Simulation summary

## LiMgRh8Zn2Ga4 (I4/mmm)
r²SCAN results
D_calc: 9.793 g/cm3
nearest-neighbor distance averaged over all atoms: 2.583 Å
a-axis lattice constant: 5.976 Å
c: 12.01 Å
average distance between Mg and its 8 nearest neighbours: 2.625 Å
average distance between Li and its 8 nearest neighbours: 2.575 Å

## tetragonal Ca2MgInO (P4/mmm)
r²SCAN results
D_calc: 3.756 g/cm3
nearest-neighbor distance averaged over all atoms: 2.489 Å
a-axis lattice constant: 4.961 Å
c: 4.227 Å
average distance between Ca and its 2 nearest neighbours: 2.480 Å
average distance between Mg and its 2 nearest neighbours: 2.114 Å

## MoWO6 (P4mm)
r²SCAN results
D_calc: 5.544 g/cm3
nearest-neighbor distance averaged over all atoms: 1.811 Å
a-axis lattice constant: 5.296 Å
c: 4.013 Å
average distance between W and its 5 nearest neighbours: 1.871 Å
average distance between Mo and its 5 nearest neighbours: 1.856 Å

## tetragonal AlInGa2As4 (P-42m)
r²SCAN results
D_calc: 4.995 g/cm3
nearest-neighbor distance averaged over all atoms: 2.486 Å
a-axis lattice constant: 5.775 Å
c: 5.790 Å
average distance between Ga and its 4 nearest neighbours: 2.474 Å
average distance between In and its 4 nearest neighbours: 2.601 Å

## orthorhombic Pd2Pb (Pnma)
GGA-PBEsol results
D_calc: 13.26 g/cm3
nearest-neighbor distance averaged over all atoms: 2.777 Å
a-axis lattice constant: 5.814 Å
b lattice parameter: 4.136 Å
c: 8.750 Å
average distance between Pb and its 10 nearest neighbours: 2.857 Å

## Rb2NaCuF6 (Fm-3m)
GGA-PBEsol results
D_calc: 4.181 g/cm3
nearest-neighbor distance averaged over all atoms: 2.165 Å
a-axis lattice constant: 8.388 Å
average distance between Rb and its 12 nearest neighbours: 2.971 Å
observed: a = 8.368 Å (cubic elpasolite)

## monoclinic TiVNi2SiGe3 (C2/m)
r²SCAN results
D_calc: 7.214 g/cm3
nearest-neighbor distance averaged over all atoms: 2.533 Å
a-axis lattice constant: 6.961 Å
b lattice parameter: 8.283 Å
c: 5.066 Å
conventional unit cell angle β: 133.2 degrees

## TeP2O6ClF (P3)
HSE06+D3 results
D_calc: 3.000 g/cm3
nearest-neighbor distance averaged over all atoms: 1.616 Å
a-axis lattice constant: 5.183 Å
mean F NN distance: 1.539 Å
mean Cl NN distance: 1.975 Å

## LaY3Hf3ZrO14 (R-3m)
r²SCAN results
D_calc: 7.143 g/cm3
nearest-neighbor distance averaged over all atoms: 2.122 Å
a-axis lattice constant: 7.452 Å
c: 18.22 Å
average distance between Hf and its 6 nearest neighbours: 2.064 Å
average distance between Zr and its 6 nearest neighbours: 2.087 Å

## triclinic CsK3H4S2Se2 (P1)
r²SCAN results
D_calc: 2.456 g/cm3
nearest-neighbor distance averaged over all atoms: 1.943 Å
a-axis lattice constant: 6.902 Å
b lattice parameter: 6.975 Å
c: 7.473 Å
average distance between Cs and its 10 nearest neighbours: 3.431 Å

## monoclinic HfTa5Ir10 (P2/m)
r²SCAN results
D_calc: 19.97 g/cm3
nearest-neighbor distance averaged over all atoms: 2.696 Å
a-axis lattice constant: 5.613 Å
b lattice parameter: 3.979 Å
c: 11.19 Å
conventional unit cell angle β: 90.54 degrees

## Mg2SiGeO6 (Cm)
GGA-PBEsol results
D_calc: 3.795 g/cm3
nearest-neighbor distance averaged over all atoms: 1.777 Å
a-axis lattice constant: 12.91 Å
b lattice parameter: 2.898 Å
c: 5.868 Å
conventional unit cell angle β: 102.1 degrees

## Hf2TaCo4Ge2Si2 (Imm2)
r²SCAN results
D_calc: 10.73 g/cm3
nearest-neighbor distance averaged over all atoms: 2.418 Å
a-axis lattice constant: 3.726 Å
b lattice parameter: 6.449 Å
c: 12.56 Å
average distance between Ta and its 6 nearest neighbours: 2.702 Å

## monoclinic Na3CuHg2Ge2S8 (C2)
HSE06 results
D_calc: 4.087 g/cm3
nearest-neighbor distance averaged over all atoms: 2.359 Å
a-axis lattice constant: 7.921 Å
b lattice parameter: 12.10 Å
c: 7.932 Å
conventional unit cell angle β: 90.15 degrees

## orthorhombic Ba4MnCuSi6 (Fmm2)
r²SCAN results
remark: not the ground state
D_calc: 4.457 g/cm3
nearest-neighbor distance averaged over all atoms: 2.762 Å
a-axis lattice constant: 8.422 Å
b lattice parameter: 10.13 Å
c: 14.61 Å
average distance between Cu and its 3 nearest neighbours: 2.409 Å

## triclinic Ni6Au2Sn4BiSb (P1)
r²SCAN results
D_calc: 10.43 g/cm3
nearest-neighbor distance averaged over all atoms: 2.579 Å
a-axis lattice constant: 6.359 Å
b lattice parameter: 6.665 Å
c: 6.674 Å
average distance between Sb and its 5 nearest neighbours: 2.616 Å

## periclase (MgO)
r²SCAN+D3(BJ) results
D_calc: 3.679 g/cm3
nearest-neighbor distance averaged over all atoms: 2.087 Å
average distance between Mg and its 2 nearest neighbours: 2.087 Å
observed: density = 3.56 g/cm³ (periclase)

## monoclinic K2NiTe2 (C2/m)
r²SCAN results
D_calc: 4.160 g/cm3
nearest-neighbor distance averaged over all atoms: 2.935 Å
average distance between Ni and its 4 nearest neighbours: 2.542 Å

## triclinic SnGe2Si2 (P1)
r²SCAN results
D_calc: 4.467 g/cm3
nearest-neighbor distance averaged over all atoms: 2.450 Å
a-axis lattice constant: 5.756 Å
b lattice parameter: 5.757 Å
c: 14.65 Å
average distance between Ge and its 4 nearest neighbours: 2.474 Å

## orthorhombic Hf5ZrCoIn2 (Amm2)
r²SCAN results
D_calc: 11.30 g/cm3
nearest-neighbor distance averaged over all atoms: 2.800 Å
a-axis lattice constant: 3.351 Å
b lattice parameter: 13.89 Å
c: 8.032 Å
average distance between Zr and its 2 nearest neighbours: 2.569 Å

## monoclinic Cu3SbTe2Se2 (C2)
GGA-PBEsol results
D_calc: 6.123 g/cm3
nearest-neighbor distance averaged over all atoms: 2.449 Å
a-axis lattice constant: 12.94 Å
b lattice parameter: 5.829 Å
c: 5.835 Å
conventional unit cell angle β: 116.6 degrees

## triclinic Co4Pt6Ni2CuAu3 (P1)
GGA-PBEsol results
D_calc: 16.57 g/cm3
nearest-neighbor distance averaged over all atoms: 2.537 Å
a-axis lattice constant: 4.608 Å
b lattice parameter: 5.433 Å
c: 9.603 Å
average distance between Cu and its 12 nearest neighbours: 2.730 Å

## Li2CdCoN2 (Cm)
r²SCAN results
remark: doubtful: a missing or small moment may come from starting with too little spin, or none
D_calc: 5.251 g/cm3
nearest-neighbor distance averaged over all atoms: 2.003 Å
average distance between Cd and its 10 nearest neighbours: 2.787 Å

## TaNbS4 (I41md)
r²SCAN results
D_calc: 5.483 g/cm3
nearest-neighbor distance averaged over all atoms: 2.415 Å
a-axis lattice constant: 8.512 Å
c: 6.723 Å
average distance between Nb and its 6 nearest neighbours: 2.457 Å
average distance between Ta and its 6 nearest neighbours: 2.447 Å